Computed values

C4S6 (P21/c), at 6 GPa
functional: HSE06+D3(BJ)
calculated band gap: 1.64 eV

SrPtGe3 (I4mm), -4.5% biaxial strain in the (001) plane, other dimensions held
functional: rev-vdW-DF2
calculated band gap: 0.00 eV
observed: unstrained SrPtGe3 (BaNiSn3 type, I4mm): band gap = 0 eV (a metal, no gap)